Q: What does r²SCAN on a learned potential's paths give for migration of the B vacancy in Nb2Ru5GaB2 (P4/mbm) (path: the easiest)?
A: The migration barrier is 3.59 eV.

Task: estimate the HSE06 result for interstitial Cl in Cs2GeCl6 (Fm-3m).
Answer: transition level above valence band (+1/-1) 2.14 eV and transition level below conduction band (+1/-1) 1.33 eV

Task: estimate the r²SCAN+rVV10 result for a (10-11)-oriented Cs6K3AlSb4 surface (P63/mmc) (top layer a half-occupied layer of K, then a half-occupied layer of Sb, a half-occupied layer of K and Cs).
Answer: outer atoms move out from slab middle (K) -0.01 Å

Task: estimate the r²SCAN+rVV10 result for a (100)-oriented Tm(NO3)3 surface (P21/c) (top layer O, then O and N) (remark: 4f levels left out).
Answer: cleavage energy 16.2 meV/Å² and tensile surface stress averaged over directions 0.0 N/m

Task: estimate the r2SCAN result for diffusion of interstitial vanadium in hexagonal BN (P63/mmc) (doubly positive, unpaired electrons: 3).
Answer: migration barrier (within the (0 0 1) plane) 1.50 eV

Q: What does HSE06 give for O vacancy in ferroelectric LiNbO3 (R3c) (remark: further charges may be stable)?
A: The emission width at 300 K (hole capture at charge +1) is 0.71 eV.

Q: What does HSE06 give for Be incorporated on the Al sublattice neighboring C incorporated on the As sublattice in AlAs (remark: Be_Al–C_As(0) may not be converged; shallow levels aren't counted)?
A: The highest stable charge is 0 e.

Q: What does r2SCAN give for a chemically disordered alloy of Ni0.233Ru0.767Al (Pm-3m)?
A: The formation energy is -0.74 eV/atom.

Q: What does r²SCAN with HSE06 band edges give for F incorporated on the O sublattice in Sr2(NO3)(OH)3 (P-62m) (site 3f at 0.81 0 0, in equilibrium with the phases into which the crystal would decompose)?
A: The formation energy with Fermi level in mid gap is 2.15 eV.

Task: estimate the r2SCAN result for a (100)-oriented Sr2MgGa7 surface (P-4m2) (top layer SrMgGa3, then SrGa4 and, on the other side, top layer SrGa4, then SrMgGa3).
Answer: mean surface energy 0.83 J/m² and mean tensile surface stress averaged over directions 1.4 N/m

Task: estimate the HSE06 result for a vacant Si site neighboring H in an interstitial position in 3C-SiC (F-43m) (remark: v_Si–H_i can rearrange into a lower defect; v_Si can rearrange into a lower defect).
Answer: binding energy (positive if they attract) (Fermi level at mid-gap) 3.71 eV, binding energy (positive if they attract) (Fermi level at the conduction band's bottom) 3.70 eV and binding energy (positive if they attract) (between neutral defects) 4.82 eV

Q: What does r²SCAN with HSE06 band edges give for a vacant O site in BiGaTeO6 (P312) (in the growth that favours it most) (remark: further charges may be stable)?
A: The formation energy with Fermi level at valence band top (charge +2) is -1.05 eV, the formation energy with Fermi level at valence band top (charge +1) is 0.33 eV and the formation energy with Fermi level at valence band top (charge 0) is 1.38 eV.